Formula	Symmetry	Theory	R(450 nm) [%]	R(550 nm) [%]	R(633 nm) [%]	R(650 nm) [%]
BiSc₄N₂S	P6̄m2	r2SCAN	33	49	57	58
Y₅Ir₂Ag₂	Cmce	r2SCAN	50	52	59	59
Zr₄Pd₃Pt	Pm	r2SCAN	43	51	54	54
Ti2MnSi2	P4/mbm	r2SCAN	49	47	50	50
La₄Sb₂AsS	P2/m	r2SCAN+rVV10	34	31	32	33
Ti₈Mo₂Rh	C2/m	r2SCAN	54	55	59	59
YPdSb	P63mc	r2SCAN	50	46	45	45
Ru₃PdGa₄	Pmmm	r2SCAN	47	47	47	47
Sc₄NiAu₃	P4/mmm	r2SCAN	31	32	41	44
TiPd₄Zn₂Sn	P4/mmm	r2SCAN	50	56	60	59
TaNiB₂	Pnma	r2SCAN	48	52	54	55
AuCr₂S₄	Fd3̄m	r2SCAN	35	34	33	33
Rh₂IrAl₃	P4/mmm	r2SCAN	41	44	47	47
SrRh4B	P6/mmm	r2SCAN	60	63	62	62
AgAlSbS₄	Imma	r2SCAN	30	26	23	23
V₃GaN	Pm3̄m	r2SCAN	50	48	51	51
CaMg₇Cu₅	Imm2	r2SCAN	64	76	83	84
Mg₃Cu₈Sn	R3m	r2SCAN	64	69	68	68
AgZn₃	Pmmn	r2SCAN	72	65	60	59
ScZrAl	I4mm	r2SCAN	46	57	54	55
ScHf₄Zn₅	P4/mmm	r2SCAN	54	56	55	55
Hf₂InP	R3m	r2SCAN	50	49	49	50
CeCuSi	P6₃/mmc	r2SCAN	37	47	49	50
Pd₈GaSb₂	Immm	r2SCAN	54	58	61	61